DFT-HSE06 run on Ca(H2PO4)2·H2O(001) slab [P-1], H termination above H and O, from the bulk band edges finished: electron affinity = 0.9 eV
r²SCAN+rVV10 run on Sb2Te3(20-1) slab [C2/m], Te termination above Sb, from the bulk band edges finished: electron affinity = 4.3 eV
DFT-HSE06 run on Ca3CrN3(110) slab [Cmcm], Ca termination above N and Ca, from the bulk band edges finished: electron affinity = 2.5 eV
DFT-HSE06 run on K2PdS2(010) slab [Immm], S termination above K2Pd, from the bulk band edges finished: electron affinity = 3.8 eV